DFT results

Task: estimate the DFT-r2SCAN result for a dilute Cu solute in hexagonal W2B2C (space group No. 194).
Answer: Cu solution enthalpy 3.52 eV, ΔH_sol(Cu) at saturation 3.52 eV, volume change per Cu solute atom -1.5 Å3 and ΔH_sol(saturation) − ΔH_sol(elemental reference) 0.00 eV